Simulation summary

Calculations on tetragonal MoO5P (space group P4/n) with r2SCAN (remark: doubtful) yield an electron effective mass m* of 1.49 m0.
With PBE, we obtain for CrB-type YSi (space group Cmcm) (remark: without LO-TO splitting) a maximum zone-center phonon frequency (no LO-TO splitting) of 334 1/cm.
With optB88-vdW, we obtain for trigonal ordered Sn0.2Si0.8C (space group P3m1) (-2% uniaxial deformation along [1-100]) an electron effective mass m* of 0.38 m0.
Calculations on trigonal S2SeSn2Te (space group P3m1) (20% unlike-species pairs, P3m1 ordering) with PBE+D3(BJ) yield a density of electronic states g(E) within roughly 0.4 eV on either side of the Fermi level of 0.266 states/eV per atom and a relative energy taking the P3m1 atomic ordering with 40% unlike-species pairs as zero of -2.189 meV per atom.